First-principles data

With r²SCAN, we obtain for a Si dangling bond (backed by three Si, a centre of the Pb family) with added F near the interface of Si(110)/SiO₂/HfO₂ system (0.6 Å deep in Si, interface 4, bottom Si(110)/SiO₂ interface) (remark: one site in one model; the site was built around H, so may be tight; a lower structure may be missing; not checked against measurements) an E_bind (E_F at Si VBM, relative to interstitial F at 6.5 Å depth in Si, positive = bound) of 2.70 eV, a binding energy relative to interstitial F at a depth of 6.5 Å in the Si (positive if bound) with the Fermi level at Si midgap of 3.08 eV and a BE vs. interstitial F at depth 6.5 Å in Si (E_F at Si CB edge, positive = bound) of 2.91 eV.
With HISS, we obtain for interstitial Si near the interface of Si4O5N2 on Si(001) (interface 1, 1.6 Å deep in Si, 5 bonded Si neighbours when charged +2, 4 when charged -1) (remark: one site in one model; one charge is only metastable; the defect moves or rebonds away from this site; the same calculation in HSE06 missed its lab check) an E(0/-1) − E_V, with E_V of Si of 1.63 eV.
With r2SCAN+rVV10, we obtain for a stepped Au(100) surface with a single Ir adatom at a close-packed step (remark: this method missed its lab check on barriers; the adatom is metastable, as it's lower once it enters or rearranges the surface; it may sink or react before it hops; a lower route may have been missed; functionals disagree on its spin) an activation energy for adatom hopping along the foot of the step of 0.757 eV.
With optB88-vdW//rev-vdW-DF2, we obtain for Pt(CH₃)₂(CO)₂* dissociation into Pt(CH₃)(CO)₂* and CH₃* on Pt(111) (remark: the same calculation in rev-vdW-DF2 missed its lab check) a reaction barrier measured from the adsorbed reactant of 0.81 eV and an apparent activation energy relative to the gas-phase reactant of -1.93 eV.
Calculations on the reaction O-H* + O-Mg(OH)* → (O)2Mg* + H2O (condensation; following O-H* + MgCp2 → O-Mg(C5H5)* + CpH and then O-Mg(C5H5)* + H2O → O-Mg(OH)* + CpH; the grafted Mg is bonded to one O and two OH of the surface) on hydroxylated MgO(111), with 13.1 bridging OH per nm² (in-plane supercell area of 0.91 nm²) with RPBE//r2SCAN+rVV10 (remark: not checked against measurements; other bonds change too; the saddle may be that of another motion) yield an overall E_a (max. rise from any state to a later state, incl. desorption) of 1.97 eV.
With r2SCAN+rVV10, we obtain for one zinc atom on an unsupported 1H-MoTe₂ monolayer with a pair of tellurium vacancies stacked directly above one another in the two faces (at the saddle point for penetration through the sheet) (remark: the path didn't fully converge) an atom-to-midplane distance of the sheet of 0.91 angstrom, a net Bader charge of Zn of 0.07 e, a Zn magnetic moment (Hirshfeld) of 0.07 Bohr magnetons, a M_tot of 2 Bohr magnetons, a minimum Zn–Mo distance of 2.56 angstrom and a deformation energy of the sheet of 2.32 eV.
With r2SCAN+rVV10, we obtain for one CH4 molecule in vitreous As₂Se₃ (in the limiting constriction of one cell, whose centre lies 2.43 Å from the nearest atom of the undistorted network, shortest contact 2.44 Å for H···Se) (remark: not checked against measurements; a learned potential made the glass; a lower path may be missing) a bottleneck energy of the easiest permeation path through the glass, relative to the permeant in vacuum of 0.78 eV, a diffusion activation energy E_D (maximum along the most favourable pathway through the glass, measured from the most stable site) of 0.97 eV and a ΔE_ZPE for the barrier to permeation of 0.07 eV.
With HSE, we obtain for V_O with 2 added H near the a-HfO₂/a-SiO₂ interface (5.5 Å deep in a-SiO₂, measured from interface 1) (remark: one site in one model; not checked against measurements) an interstitial-H binding energy (positive if bound) relative to 2 separate H_i 4.0 Å into amorphous SiO₂, Fermi energy at the a-HfO₂ gap center of 0.89 eV and an E_b (positive = bound) vs. 2 isolated interstitial H atoms 4.0 Å into a-SiO₂, E_F at the CBM of a-HfO₂ of -1.16 eV.
Calculations on the band of the C-C stretch of CH bonded to two C and Ir (mixed with the bend of CH bonded to two C and Ir; the lower in wavenumber of 2 such; one mode per cell) at the reacting site after the step RuCp2 → Ru(C5H5)* + C5H5* on Ir(111), with a quarter layer of O in fcc hollows (2×2) (in-plane cell area of 1.0 nm²) with r2SCAN+rVV10 (remark: such values missed their lab check in r2SCAN+rVV10; the product may have lower forms) yield a harmonic vibrational frequency of 990 cm⁻¹.
Calculations on interstitial H in non-crystalline In-Si oxide of metal ratio In:Si = 14:1 (model 1 (152 atoms/cell)) with HSE06 + transition-state theory with r2SCAN prefactors (remark: a learned potential made the glass; the activation energy is too high, to judge by measurements on In-Ga-Zn oxides) yield a common logarithm of the defect's diffusion coefficient in cm² s⁻¹, charge state +1, 100 °C of -18.4, a common logarithm of the defect's diffusion coefficient in cm² s⁻¹, charge state +1, 200 °C of -14.8, a common logarithm of the defect's diffusion coefficient in cm² s⁻¹, charge state +1, 300 °C of -12.5 and a common logarithm of the defect's diffusion coefficient in cm² s⁻¹, charge state +1, 400 °C of -10.9.
Calculations on the reaction [Sn(H₂PO₄)(OH)₃(H₂O)₂] + H₃PO₄ ⇌ [Sn(H₂PO₄)₂(OH)₂(H₂O)₂] + H₂O in aqueous solution (ligand, in any protonation state: phosphate) with PBE0-D3(BJ)/SMD//B3LYP-D4 with no outer waters (remark: not checked against measurements, and ωB97M-V/SMD's mean absolute error on binding constants is 9.3 log units) yield a log10(K_eq) at T = 25 °C of 9.5.
With r²SCAN, we obtain for Ru at the bcc W Σ5 (310)[001] symmetric tilt GB (solute swapped for a W atom 1.2 Å from the plane of the boundary, one per 0.79 nm² of boundary area) (remark: this method missed its lab check) an impurity segregation energy with respect to the substitutional position in bulk W (negative = attractive) of -1.04 eV.